Calculated properties

Compound; Symmetry; Case; Theory; Mean atomic volume [Å³ per atom]
SnPbSSe; R3m; P = 2 GPa; optB86b-vdW; 26
TlAsTe2; R3m; -; r²SCAN+SOC; 31